Calculated properties

compound	system	theory	remark	Ru–O bond length [Å]	minimum bond distance r_min(Ru–Ru) [Å]	longest Ru–Ru bond length [Å]	Ru–F bond length to the adsorbate [Å]
O(2×2)/Ru(0001) surface with hcp-site O at 1/4 ML coverage	surface Ru atom (bonded to O and 9 Ru, and to F of the adsorbate; 1.1 Å below the adsorbate-free surface's top heavy atom; one of 2 alike) beside reacted hexafluorobutadiene (split into F (on Ru) and C4F5 (on O and Ru)), coverage 0.99 per nm²	r²SCAN+rVV10	other products may be lower	2.01	2.54	2.87	2.15